At the DFT-PBEsol level, the band of the O-H stretch of OH bonded to Ga (one mode per cell) at the reacting site before the step O-H* + O-AlMe2* → (O)2AlMe* + CH4 (earlier: AlMe3 monomer binds at O-H and loses Me as CH4) on amorphous InGaZnO$_{4}$ with a surface OH density of 6.9 nm⁻² (simulation cell of 1.2 nm²) (remark: not checked against measurements; one small patch, and a learned potential made the glass) shows an infrared intensity (per cell, field normal to the surface) of 5.7 km/mol.

At the rev-vdW-DF2 level, the band of the N-N stretch of NH2 bonded to N and Ru (mixed with the wag of NH2 bonded to N and Ru; one mode per cell) at the reacting site after the step O-Ru(EtCp)* + N2H4 → O-Ru(NHNH2)* + EtCpH (earlier: Ru(EtCp)(dmpd) binds at O-H and loses dmpd as Hdmpd; dmpd = 2,4-dimethylpentadienyl) on OH-terminated α-cristobalite SiO$_{2}$(101) with 4.9 single Si-OH groups per nm² (simulation cell of 1.6 nm²) (remark: not checked against measurements; the product may have lower forms) shows an infrared intensity (per cell, field normal to the surface) of 0.2 km/mol.

At the DFT-PBEsol level, the band of the Si-H stretch of SiH bonded to Cl and two Si (one mode per cell) at the reacting site before the step Cl* + H* → HCl(g) (with both atoms from the first of two neighbouring top atoms that aren't dimerised (SiH-Cl and SiH-H); each site atom also has an outer H) on (2×1) Si(001) with H termination everywhere else (simulation cell of 2.4 nm²) (remark: not checked against measurements) shows an infrared intensity (per cell, field normal to the surface) of 0.0 km/mol.

At the r²SCAN+rVV10 level, the band of the Mo-O stretch of O bonded to Mo and Zn (one mode per cell) at the reacting site after the step MoO2Cl2 → MoO2Cl* + Cl* on bare wurtzite ZnO(10-10) (1.3 nm² cell) (remark: not checked against measurements; the product may have lower forms) shows an infrared intensity (per cell, field normal to the surface) of 1.7 km/mol.

At the DFT-PBEsol level, the band of the twist of CH2 bonded to C and three Ru (mixed with the rock of CH3 bonded to C; 2 modes per cell) at the reacting site after the step ZnEt* → Zn* + Et* (earlier: ZnEt2 dissociates at its bond to Et) on bare Ru(0001) (1.0 nm² cell) (remark: not checked against measurements; the product may have lower forms) shows an infrared intensity (per cell, field normal to the surface) of 0.0 km/mol.

According to rev-vdW-DF2, the band of the C-H stretch of CH3 bonded to N (one mode per cell) at the reacting site after the step N-Hf(NH2)(NEtMe)2* + NH3 → N-Hf(NH2)2(NEtMe)* + HNEtMe (earlier: Hf(NEtMe)4 binds at N-H and loses NEtMe as HNEtMe, then NH3 replaces the grafted group's NEtMe with NH2, releasing HNEtMe) on β-phase Si$_{3}$N$_{4}$ (0001) surface with areal densities of 6.0 NH$_{2}$/nm² and 6.0 NH/nm² (simulation cell of 1.5 nm²) (remark: not checked against measurements; the product may have lower forms) has an infrared intensity (per cell, field normal to the surface) of 54 km/mol.

At the DFT-PBEsol level, the band of the skeletal bend at Ge bonded to three Ge and N (one mode per cell) at the reacting site after the step Hf(NEtMe)4 → Hf(NEtMe)3* + NEtMe* on clean Ge(100)-p(2×2) with buckled dimers (simulation cell of 1.3 nm²) (remark: not checked against measurements; another conformer than in r2SCAN+rVV10; the product may have lower forms; rough, from few k-points) shows an infrared intensity (per cell, summed over both in-plane directions) of 64 km/mol.

According to rev-vdW-DF2, the band of the bend of NH bonded to three Al (the 3rd highest in wavenumber of 3 such; 2 modes per cell) at the reacting site after the step N-H* + N-Hf(NH2)3* → (N)2Hf(NH2)2* + NH3 (earlier: HfCl4 binds at N-H and loses Cl as HCl, then NH3 replaces the grafted group's Cl with NH2, releasing HCl (three times)) on (10$\bar{1}$0) face of AlN whose topmost Al atoms each carry one NH$_{2}$ and whose topmost N atoms each carry one H (simulation cell of 0.9 nm²) (remark: not checked against measurements; the product may have lower forms) has an infrared intensity (per cell, field normal to the surface) of 40 km/mol.

According to DFT-PBEsol, the band of the antisymmetric deformation of CH3 bonded to Si (mixed with the umbrella of CH3 bonded to N; antisymmetric deformation of CH3 bonded to N; 5 modes per cell) at the reacting site after the step SiMe2(NMe2)2 → SiMe2(NMe2)* + NMe2* on adsorbate-free α-Al$_{2}$O$_{3}$(0001) (simulation cell of 1.4 nm²) (remark: not checked against measurements; other bonds also changed, which the equation doesn't show; the product may have lower forms) has an infrared intensity (per cell, field normal to the surface) of 5.3 km/mol.

At the DFT-PBEsol level, the band of the Al-Mo stretch of Mo bonded to four Al and four Cl (mixed with the motion of the slab's own bonds; Al-Cl stretch of Cl bonded to Al and Mo; one mode per cell) at the reacting site after the step MoCl5 → MoCl4* + Cl* on adsorbate-free Al(111) (simulation cell of 1.1 nm²) (remark: not checked against measurements; the product may have lower forms) shows an infrared intensity (per cell, field normal to the surface) of 0.1 km/mol.

According to r²SCAN+rVV10, the band of the rock of CH3 bonded to Mo and Si (mixed with the rock of CH3 bonded to Si; the highest in wavenumber of 3 such; one mode per cell) at the reacting site after the step SiHMe3 → SiMe3* + H* on adsorbate-free Mo(110) (simulation cell of 1.1 nm²) (remark: not checked against measurements; the product may have lower forms) has an infrared intensity (per cell, field normal to the surface) of 33 km/mol.

At the DFT-PBEsol level, the band of the bend of OH bonded to two Hf (mixed with the antisymmetric Hf-O stretch of OH bonded to two Hf; the 5th highest in wavenumber of 5 such; one mode per cell) at the reacting site before the step O-HfCl3* + H2O → O-HfCl2(OH)* + HCl (earlier: HfCl4 binds at O-H and loses Cl as HCl) on amorphous HfO2 with 6.7 OH per nm² (1.2 nm² cell) (remark: not checked against measurements; one small patch, and a learned potential made the glass) shows an infrared intensity (per cell, field normal to the surface) of 1.7 km/mol.

At the DFT-PBEsol level, the band of the antisymmetric Rh-C stretch of C bonded to O and three Rh (mixed with the skeletal bend at C bonded to O and three Rh; one mode per cell) at the reacting site after the step Ni(CO)4 → Ni(CO)3* + CO* on adsorbate-free Rh(111) (simulation cell of 1.0 nm²) (remark: not checked against measurements; the product may have lower forms) shows an infrared intensity (per cell, field normal to the surface) of 0.0 km/mol.

At the DFT-PBEsol level, the band of the C-C stretch of CH bonded to two C (mixed with the bend of CH bonded to two C; bend of CH bonded to two C and two Co; the 3rd highest in wavenumber of 4 such; one mode per cell) at the reacting site after the step aniline → NHPh* + H* (aniline dissociates at a bond to H) on adsorbate-free Co(0001) (simulation cell of 0.8 nm²) (remark: not checked against measurements; the product may have lower forms) shows an infrared intensity (per cell, field normal to the surface) of 0.0 km/mol.

At the rev-vdW-DF2 level, the band of the skeletal bend at CH bonded to two C and Ru (the lower in wavenumber of 2 such; 3 modes per cell) at the reacting site after the step Ru(EtCp)2 → C14H17Ru* + H* (Ru(EtCp)2 dissociates at a C-H bond of an ethyl's CH3) on adsorbate-free Ir(111) (simulation cell of 1.0 nm²) (remark: not checked against measurements; the product may have lower forms) shows an infrared intensity (per cell, field normal to the surface) of 10 km/mol.

According to DFT-PBEsol, the band of the skeletal bend at Si bonded to three C and O (mixed with the antisymmetric Ga-O stretch of O bonded to two Ga and Si; skeletal bend at N bonded to two C and two Ga; one mode per cell) at the reacting site after the step SiMe3(NMe2) → SiMe3* + NMe2* on clean β-Ga$_{2}$O$_{3}$(010) surface (simulation cell of 1.4 nm²) (remark: not checked against measurements; the product may have lower forms; rough, from few k-points) has an infrared intensity (per cell, summed over both in-plane directions) of 130 km/mol.